Simulation summary

Crystal; Symmetry; Case; Theory; Result
FeZrSbO₆; P2₁/c, no. 14; (021) surface; DFT (r2SCAN); specific surface energy 1.26 J m⁻²
Ag₂TeI₄; I4/m, no. 87; (101) surface; r²SCAN+rVV10; ionization potential 5.77 eV
WMnB₂; Amm2, no. 38; -; DFT (r2SCAN); formation energy per atom -0.44 eV atom⁻¹
Cd₆PtO₈; Fm3̄m, no. 225; temperature: 300; hybrid DFT (HSE06); lattice thermal conductivity along the c axis at room temperature (BTE, HSE06) 4.70 W/(m K)
Mn₃Pd₅; Cmmm, no. 65; -; DFT (r2SCAN); "modulus of rigidity 63 GPa; modulus of elasticity 166 GPa"
Li₃NbS₄; P4̄3m, no. 215; -; hybrid DFT (HSE06); computed Eg 3.79 eV
Hf₂CoIn; C2/m, no. 12; -; DFT (r2SCAN); B0 113 GPa
SrMg₅In₂; Immm, no. 71; -; DFT (r2SCAN); "width of the photon-energy range with indefinite permittivity 0.00 eV; CIELAB chroma 2; CIE 1976 lightness (L*) 86; a* (+ red, − green) 0.00; CIELAB yellow-blue coordinate b* -2; smallest principal plasma frequency ħω_p 4.33 eV"